Simulation summary

| Compound | Space group | Theory | Remark | Energy relative to the composition-weighted average of Ga2AlSbAs2 and In2AlSbAs2 in their P3m1 forms [meV atom⁻¹] |
|---|---|---|---|---|
| In4Ga2Al3Sb3As6 | Cm, No. 8 | PBE+D3(BJ) | doubtful: it includes the strain energy of another functional's geometry | 2.366 |